Computed values

According to r²SCAN, C on O's site next to Sr on Hf's site in monoclinic HfO2 (space group P21/c) (charge +2, at a 3-fold site of O, C1 symmetry, local vibrational mode: the highest of 3, mainly a stretch of O-C) has a share of the mode's kinetic energy (on the defect's C) of 0.63, a share of the mode's kinetic energy (on an O 1.30 Å from the defect's C) of 0.33 and a share of the mode's kinetic energy (on an O 1.35 Å from the defect's C) of 0.04.
According to r²SCAN, a native P interstitial (Pᵢ) in 3C-GaP (charge +1, Cs symmetry, local vibrational mode: the 3rd highest of 6 found about its light atoms) (remark: further local modes may be missing) has a share of the mode's kinetic energy (on a P 2.19 Å from the defect's P, the higher in share of 2 such) of 0.30, a share of the mode's kinetic energy (on a P 2.19 Å from the defect's P, the lower in share of 2 such) of 0.29, a share of the mode's kinetic energy (on the defect's P) of 0.14, a share of the mode's kinetic energy (on a nearby P, the higher in share of 2 such) of 0.09, a share of the mode's kinetic energy (on a Ga 2.21 Å from the defect's P) of 0.04 and a share of the mode's kinetic energy (on a nearby P, the lower in share of 2 such) of 0.02.